Computed values

The (010) surface of K2AgAuS2 (C2/m) (9.5 Å film) was studied in TM, where its electron affinity equals 2.4 eV. orthorhombic VMo3 (010) (Immm) (8.7 Å film) was studied in r2SCAN, where its work function equals 4.6 eV. Within HSE06, tetragonal MnSn2 (I4/mcm) is found to have a largest spin moment on one atom of 3.772 μB. Measurements on it find an ordered moment of 2.33 μB (tetragonal, for Mn, 4.2 K). The Si_In defect (8-fold site) in monoclinic Sr3Mg2In9 (C2/m) (1 in 18) was studied in HSE06, where its density of states within about 0.4 eV of the Fermi level equals 0.343 states/eV per atom. Within r2SCAN, tetragonal Rb2MgSnTe4 (I-42m) is found to have a hole mass (harmonic mean over directions) of 0.746 m_e, a shear modulus (Hill average) of 10.68 GPa, a Young's modulus (Hill average) of 26.62 GPa, an elastic constant C11 of 29.89 GPa, an elastic constant C12 of 10.11 GPa and an elastic constant C13 of 7.84 GPa. The Pb_Al defect in monoclinic K3AlO3 (C2/m) (1 in 4) was studied in DD-r²SCANH (remark: doubtful), where its computed widest gap near the Fermi level equals 3.578 eV. Within PET-OMat-S (machine-learned potential), trigonal Ni2H (10-11) (P-3m1) (9.6 Å film) is found to have a surface energy of 1.5 J/m2. orthorhombic ordered Si0.75Ge0.25C (Amm2) was studied in GFN1-xTB (tight binding), where its volume equals 12 Å³/atom. Within rVV10, the Ge_Pd defect in B20 PdAl (1 in 16) (remark: doubtful: it includes the strain energy of another functional's geometry) is found to have a substitution energy of 2.4 eV. The (010) surface of VTaO4 (P21/c) (7.0 Å film) was studied in r2SCAN, where its computed band gap equals 0.6 eV. triclinic CsMnTe2 (P-1) was studied in HSE06, where its computed widest gap near the Fermi level equals 0.709 eV, its computed gap between filled and empty levels equals 0.110 eV and its largest spin moment on one atom equals 4.191 μB. Within r²SCAN+SOC, cubic PdSbF6 (001) (Fm-3m) (4.2 Å film) is found to have a work function of 6.7 eV.